DFT-r2SCAN gives grain-boundary Ni in fcc Cu (Σ9 asymmetric tilt, planes (111)/(-1-15), axis [1-10]) (substituting for Cu 2.4 Å from the boundary plane, one solute atom per 1.00 nm²) (remark: this method missed its lab check) a solute segregation energy, referenced to a substitutional site in bulk Cu (negative values favour segregation) of 0.00 eV. RPBE on rescaled r2SCAN geometries gives a substrate-free layer, 1.68 nm thick, parallel to the (10-10) plane of palladium silicide (Pd2Si) (No. 189) (21 atomic layers, both faces Pd-terminated and cut 0.34 Å above the next Si layer, 300 K, current along [1-210]) (remark: not checked against measurements) a Sharvin conductance per unit width with EF shifted by -0.2 eV of 7.90 G₀/nm, a Sharvin conductance per unit width with EF shifted by -0.1 eV of 6.38 G₀/nm, a Sharvin conductance per unit width with EF shifted by +0.1 eV of 6.56 G₀/nm and a Sharvin conductance per unit width with EF shifted by +0.2 eV of 6.61 G₀/nm. HSE06-D3(BJ)//r2SCAN+rVV10 with a ωB97M-V cluster correction gives the etch step (*N)2(*NH)Si(SH) + HF(g) + H2O(g) → (*N)2(*NH)SiF + H2O(g) + H2S(g) (HF replacing SH, with H2O as the proton's relay) on (0001) face of beta-Si3N4 carrying 6.0 NH2 and 6.0 NH groups per square nanometer (1.50 nm² cell) (remark: not checked against measurements) an energy change on co-adsorbing the two unreacted molecules (negative means bound) of -1.33 eV. DD-r2SCAN gives V_Si in zircon-type ZrSiO4 (net spin 0 μB at charge -2 and 1 μB at charge -3, in a metastable form at charge -3) (remark: one charge is never the lowest (negative U)) a total mass-weighted distortion ΔQ (-2/-3) of 2.38 amu^½ Å and a maximum displacement of any atom between the q = -2 and q = -3 geometries of 0.16 Å.